At the r2SCAN+U level, SrV4O9 (space group P4/n) (at 600 K) shows a κ-weighted median phonon group velocity for transport along the most conductive direction of 2.7 km/s and a median τph (heat carriers, highest-κ direction) of 6.6 ps. At the r2SCAN level, tetragonal HoBi₂O₄I (space group P4/mmm) (for T = 600 K) shows a κ-weighted median phonon group velocity for transport along the most conductive direction of 1.7 km/s and a median τph (heat carriers, highest-κ direction) of 3.7 ps. According to r2SCAN, monoclinic Na₂NpPuN₄ (sodium neptunium plutonium nitride) (space group P2/m) (for T = 600 K) has a κ-weighted median phonon group velocity for transport along the most conductive direction of 2.5 km/s and a median τph (heat carriers, highest-κ direction) of 2.4 ps. According to r2SCAN+rVV10, MgPTe3 (space group C2/m) (at 300 K) has a median vg (heat carriers, lowest-κ direction) of 1.2 km/s and a κ-weighted median phonon lifetime for transport along the least conductive direction of 30 ps. At the r2SCAN level, tetragonal NdZnAsO (space group P4/nmm) (for T = 300 K) shows a κ-weighted median phonon group velocity for transport along the most conductive direction of 1.9 km/s and a median τph (heat carriers, highest-κ direction) of 7.9 ps. At the r2SCAN+rVV10 level, orthorhombic Sr₃InP₃ (strontium indium phosphide) (space group Pnma) (for T = 600 K) shows a κ-weighted median phonon group velocity for transport along the most conductive direction of 1.6 km/s and a median τph (heat carriers, highest-κ direction) of 4.4 ps. According to r2SCAN+rVV10, monoclinic MnSbSe₄ (space group P2/m) (for T = 600 K) has a median vg (heat carriers, lowest-κ direction) of 1.0 km/s and a κ-weighted median phonon lifetime for transport along the least conductive direction of 20 ps. According to r2SCAN, Sr2Bi2O5 (space group Pnma) (at 300 K) has a κ-weighted median phonon group velocity for transport along the most conductive direction of 1.4 km/s and a median τph (heat carriers, highest-κ direction) of 23 ps. According to r2SCAN, orthorhombic ytterbium thioaluminate (space group Cccm) (for T = 300 K) has a median vg (heat carriers, lowest-κ direction) of 1.7 km/s and a κ-weighted median phonon lifetime for transport along the least conductive direction of 14 ps. At the r2SCAN level, BaNb7O9 (space group P4/mmm) (at 300 K) shows a κ-weighted median phonon group velocity for transport along the most conductive direction of 2.1 km/s and a median τph (heat carriers, highest-κ direction) of 9.8 ps. According to r2SCAN+U, Ni2MnPtO8 (space group P2/m) (at 600 K) has a κ-weighted median phonon group velocity for transport along the most conductive direction of 2.7 km/s and a median τph (heat carriers, highest-κ direction) of 4.6 ps. At the r2SCAN level, CdAl4As4Se (space group R3m) (at 300 K) shows a median vg (heat carriers, lowest-κ direction) of 1.9 km/s and a κ-weighted median phonon lifetime for transport along the least conductive direction of 90 ps.